First-principles data

Ta₂Cu₃ in #129 / MS-PBEl / calculated bandgap energy 0.0 eV
Rb₂Hg₃Sn₂S₈ in #2 / r²SCAN / calculated bandgap energy 2.0 eV [experimental value: Rb2Hg3Sn2S8 (monoclinic): band gap 2.4 eV]
EuMnAlIn2 in P4/mmm / LDA / calculated bandgap energy 0.0 eV
Sn2PtTe6 in P-3m1, -2.4% biaxial strain in the (10-10) plane / r2SCAN+rVV10 / calculated bandgap energy 0.0 eV
hexagonal GeO₂, ε_[11̄00] = +0.75%, uniaxial / GLLB-SC / calculated bandgap energy 6.5 eV [experimental value: unstrained GeO2 (hexagonal, quartz type, P3121): band gap 6.6 eV]
InN in #136, -0.5% (001) biaxial strain / SCAN (remark: doubtful: the gap is so narrow that the bands may be crossed or inverted) / calculated bandgap energy 0.1 eV [experimental value: unstrained InN (phase not stated): band gap 0.7 eV (typical value)]
Mg₂ScSbO₆ in #146 / WC / calculated bandgap energy 3.8 eV
FrRb2TaTe4 in P-42m, P222 order with 67% unlike pairs / sX-LDA / calculated bandgap energy 1.7 eV
Li₂YScTe₄ in #2 / BLYP / calculated bandgap energy 0.2 eV
Li₂SrGeSe₄ in #121 / evGW@r2SCAN / calculated bandgap energy 3.1 eV
ZrSeTe in #8 / rev-vdW-DF2 / calculated bandgap energy 0.0 eV
α-Na₂UO₄, under +3% shear between [010] and [100] / DD-r2SCANH+SOC / calculated bandgap energy 4.8 eV